DFT results

Al3BN4 (P3m1, no. 156) by DFT (PBE) → computed minimum direct band gap 4.128 eV
MgZnW2O8 (P2), +2.4% uniaxial strain along [001], other dimensions held by HSE06@PBE → computed minimum direct band gap 4.991 eV
tin oxide SnO2 (Fd-3m, no. 227) by DFT (PBEsol) → computed minimum direct band gap 1.595 eV; vs measured: SnO2 (tetragonal, P42/mnm): band gap = 3.6 eV
hafnium zirconium oxide HfZr2O6 (C2, no. 5), -1% uniaxial strain along [001] by HSE06@PBE → computed minimum direct band gap 6.175 eV
AgAsO2 (C2, no. 5) by DFT (PBEsol) → computed minimum direct band gap 2.506 eV
hafnium selenide HfSe2, isolated sheet by DFT (PBEsol) → computed minimum direct band gap 1.421 eV
rubidium potassium lanthanum telluride RbKLa2Te4 (C2/m, no. 12) by revTPSS → computed minimum direct band gap 1.851 eV
wurtzite MgO, at 3 GPa by GW (G0W0@PBE) → computed minimum direct band gap 5.815 eV; vs measured: MgO (Fm-3m) at ambient pressure: band gap = 7.7 eV (approximate)